With r2SCAN+rVV10, we obtain for the reaction O-H* + hexyne → O-(hexyne·H)* (with one of the surface's O pulled off it and onto the C; hexyne = 3-hexyne) on Cu2O(100) model of the Cu native oxide, with 5.6 bridging OH sites per nm² (1.43 nm² periodic slab model) a TS imaginary frequency (lower bound) of 105 cm^-1 and a zero-point vibrational energy (ZPVE) correction to the transition-state energy vs separated reactants of -0.03 eV.
Calculations on the reaction HfCp(NMe2)3 → Hf(NMe2)3* + C5H5* (HfCp(NMe2)3 = (cyclopentadienyl)tris(dimethylamido)hafnium) on Cu (100), bare (1.01 nm² periodic slab model) with r2SCAN+rVV10 yield a TS imaginary frequency (lower bound) of 62 cm^-1 and a zero-point vibrational energy (ZPVE) correction to the transition-state energy vs separated reactants of -0.02 eV.
Calculations on the reaction O-H* + Mo(C6H6)2 → O-Mo(C6H6)(C6H6·H)* on amorphous MoO3 with 4.1 OH per nm² (a model of molybdenum's native oxide) (1.46 nm² cell) with r2SCAN+rVV10 (remark: a structure isn't fully relaxed; an unconfirmed saddle; one patch of a glass that a learned potential made) yield a TS imaginary frequency (lower bound) of 1036 cm^-1.
With r2SCAN+rVV10, we obtain for the reaction MoO2Br* + H2 → MoHOBr(OH)* on amorphous WO3 with a surface OH density of 4.1 per nm², a proxy for native tungsten oxide, with the product of O-H* + MoO2Br2 → O-MoO2Br* + HBr in place (1.46 nm² periodic slab model) (remark: one patch of a glass that a learned potential made) a TS imaginary frequency (lower bound) of 1556 cm^-1.
Calculations on the reaction Ru(dmbd)(CO)2* + H2 → Ru(dmbd)(CO)2(H2) (which leaves the surface) on amorphous HfO2 surface with OH groups at a density of 6.7 nm⁻², following the adsorption step Ru(DMBD)(CO)3 → Ru(DMBD)(CO)2* + CO (1.19 nm² periodic slab model) with r2SCAN+rVV10 (remark: one patch of a glass that a learned potential made; the precursor's own reaction is doubtful) yield a TS imaginary frequency (lower bound) of 46 cm^-1 and a zero-point vibrational energy (ZPVE) correction to the transition-state energy vs separated reactants of 0.07 eV.
With r2SCAN+rVV10, we obtain for the reaction C6H5S* + H2O → PhSH + OH* at a full inhibitor layer of benzenethiol (bound by PhSH → C6H5S* + ½ H2; 2.0 per nm²) on W (110), bare (1.48 nm² periodic slab model) a TS imaginary frequency (lower bound) of 732 cm^-1 and a zero-point vibrational energy (ZPVE) correction to the transition-state energy vs separated reactants of -0.05 eV.
With r2SCAN+rVV10, we obtain for the reaction O-H* + Ru(PhEt)(Et-chd) → O-Ru(PhEt)(Et-chd·H)* (Ru(PhEt)(Et-chd) = (1-ethyl-1,4-cyclohexadiene)(ethylbenzene)ruthenium) on TiN(111), with a full layer of O in the places of the next N, and H on one O in three (0.93 nm² cell) a TS imaginary frequency (lower bound) of 651 cm^-1.
With r2SCAN+rVV10, we obtain for the reaction MoO2(acac)2 → MoO2(acac)* + acac* (opening one of the surface's Si-Si bonds; MoO2(acac)2 = bis(acetylacetonato)dioxomolybdenum) on H-terminated Si(100)-(2×1), one H per surface dimer atom (2.36 nm² periodic slab model) (remark: an unconfirmed saddle) a TS imaginary frequency (lower bound) of 71 cm^-1.
Calculations on the reaction Ru(acac)2(CO)2 → Ru(acac)2(CO)* + CO (Ru(acac)2(CO)2 = bis(acetylacetonato)dicarbonylruthenium) on amorphous Al2O3 with 7.2 OH per nm² (2.22 nm² cell) with r2SCAN+rVV10 (remark: an unconfirmed saddle; one patch of a glass that a learned potential made; the slab has a lower form) yield a TS imaginary frequency (lower bound) of 101 cm^-1.